Calculations on an adlayer of CH3C on Al/Ni-terminated NiAl(110) (0.94 nm² cell) with rev-vdW-DF2 (remark: not checked against measurements) yield an E_form per adsorbate (mean, 7.5 nm⁻², reference states CH4(g), H2(g)) of 2.23 eV, an E_form per adsorbate (mean, 8.5 nm⁻², reference states CH4(g), H2(g)) of 2.26 eV and an E_form per adsorbate (mean, 9.6 nm⁻², reference states CH4(g), H2(g)) of 2.56 eV. With B2GP-PLYP-D3(BJ)//ωB97X-D3(BJ), we obtain for the gas-phase dissociative electron attachment e⁻ + TiCp2Cl2 → TiCp2Cl⁻ + Cl (remark: not checked against measurements) a thermochemical reaction threshold ΔE(0 K) of 2.93 eV.